First-principles data

| Formula | Symmetry | Case | Theory | Distance between Hf and its closest neighboring atom at the core [Å] | Loewdin partial charge of the hafnium atom at the dislocation core [e] | Distance of the lowest-energy site from the dislocation core centre [Å] | Excess Voronoi volume of its most stable site in the clean dislocation core [%] |
|---|---|---|---|---|---|---|---|
| Ta | Im-3m | Hf on Ta's site at the 1/2⟨111⟩ screw dislocation, Burgers vector 1/2⟨111⟩, line along ⟨111⟩, one defect per 8.5 Å of line | PBEsol | 2.82 | -0.08 | 1.4 | 2.5 |